Computed values

HSE06 gives C_i near the SiO₂/Si₃N₄ interface (1.3 Å into the amorphous SiO2 from interface 2, bonded to 1 N + 1 O + 1 Si at charge +2, bonded to 1 O + 2 Si at charge -2) (remark: one site in one model; its depth differs with its charge; this method missed its lab check) a C1̄3 A_iso for the atom with the most unpaired spin in the +1 charge state of 120.9 MHz. HSE06 predicts that a Si vacancy with added 2 H near the interface of nitrided SiO2 on 4H-SiC(11-20) (2.2 Å into the 4H-SiC from interface 1) (remark: one site in one model; this method missed its lab check) has a C1̄3 A_iso for the atom with the most unpaired spin in the -1 charge state of 100.9 MHz. HSE06 gives an interstitial C atom close to the interface between Al₂O₃ and 4H-SiC(0001) (1.1 Å into the amorphous Al2O3 from interface 1, the Si face, (0001), of 4H-SiC against Al2O3, bonded to 1 Al + 2 O at charge +2, bonded to 3 Al + 1 O at charge -2) (remark: one site in one model; its depth differs with its charge; this method missed its lab check) a C1̄3 A_iso for the atom with the most unpaired spin in the -1 charge state of 102.0 MHz.